According to r2SCAN, tetragonal HfCr2Al5 (I4/mmm, No. 139) has a mean ε2 over 800–2500 nm (interband only, no Drude term) of 33.
At the r2SCAN level, orthorhombic TiNb2Rh3 (Cmmm, No. 65) shows a mean ε2 over 800–2500 nm (interband only, no Drude term) of 50.
According to r2SCAN, tetragonal CrNiAl2 (P4/mmm, No. 123) has a mean ε2 over 800–2500 nm (interband only, no Drude term) of 22.
According to r2SCAN, La2Pd3CuP4 (P-4m2) has a mean ε2 over 800–2500 nm (interband only, no Drude term) of 30.